Task: estimate the HSE06+D3 result for InSbS₄ (space group P2/m) (under uniaxial strain of -0.5% in the [010] direction).
Answer: longest In–X distance (X = first-shell neighbor) 2.643 angstrom and average strain perpendicular to the loading direction 0.131 %

Task: estimate the DFT-r2SCAN result for In3SbTe2 (space group Immm).
Answer: longest In–X distance (X = first-shell neighbor) 3.141 angstrom

Task: estimate the DFT-r2SCAN result for In₃GaP₂Sb₂ (space group Cm) (2 GPa).
Answer: longest In–X distance (X = first-shell neighbor) 2.782 angstrom and volume change -3.295 %

Q: What does DFT-HSE06 give for In3Al2P4Sb (space group Imm2) (-0.8% uniaxial strain along [100])?
A: The longest In–X distance (X = first-shell neighbor) is 2.748 angstrom and the average strain perpendicular to the loading direction is 0.208 %.

Task: estimate the DFT-r2SCAN result for AlIn3P3Sb (space group Pm) (-1.2% uniaxial strain along [100]).
Answer: longest In–X distance (X = first-shell neighbor) 2.789 angstrom and average strain perpendicular to the loading direction 0.415 %

Q: What does DFT-r2SCAN give for In4P3Sb (space group Amm2) (+0.75% biaxial strain in the (100) plane)?
A: The longest In–X distance (X = first-shell neighbor) is 2.772 angstrom and the ε_⊥ (normal to the (100) plane) is -0.495 %.

Task: estimate the DFT-HSE06 result for InGa₃P₄ (space group Pm) (6 GPa).
Answer: longest In–X distance (X = first-shell neighbor) 2.483 angstrom and volume change -6.217 %

Q: What does DFT-r2SCAN give for Cs₂NaInI₄ (space group P2/m) (biaxial ε_∥ = +3%, (001) plane)?
A: The longest In–X distance (X = first-shell neighbor) is 3.557 angstrom and the ε_⊥ (normal to the (001) plane) is -3.620 %.